Boltzmann equation in PET-MAD, on a structure that the potential relaxed and DFT didn't gives delafossite CuRhO2 (space group R-3m) (temperature: 300) a mean LTC at 300 K (phonon Boltzmann equation, machine-learned force field) of 46.82 W/m-K, a κph at 300 K along the most thermally conductive direction, from the BTE using a machine learning potential (MLP) of 49.82 W/m-K, a lattice contribution to the thermal conductivity at 300 K, minimized over direction (Boltzmann equation, ML interatomic potential) of 45.33 W/m-K, a κL,max/κL,min at 300 K (MLIP, BTE) of 1.10, a mean lattice contribution to the thermal conductivity at 300 K with all elements monoisotopic (Boltzmann equation, machine-learnt potential) of 47.83 W/m-K and a mode-averaged relative phonon linewidth ⟨Γ/ω⟩ (MLFF + BTE, 300 K) of 2.88 %.
Boltzmann equation in PET-MAD, on a structure that the potential relaxed and DFT didn't gives Be1 Mg2 S3 (space group Imm2) (temperature: 300) a mean LTC at 300 K (phonon Boltzmann equation, machine-learned force field) of 24.79 W/m-K, a κph at 300 K along the most thermally conductive direction, from the BTE using a machine learning potential (MLP) of 24.90 W/m-K, a lattice contribution to the thermal conductivity at 300 K, minimized over direction (Boltzmann equation, ML interatomic potential) of 24.68 W/m-K, a κL,max/κL,min at 300 K (MLIP, BTE) of 1.01, a mean lattice contribution to the thermal conductivity at 300 K with all elements monoisotopic (Boltzmann equation, machine-learnt potential) of 25.83 W/m-K and a mode-averaged relative phonon linewidth ⟨Γ/ω⟩ (MLFF + BTE, 300 K) of 0.70 %.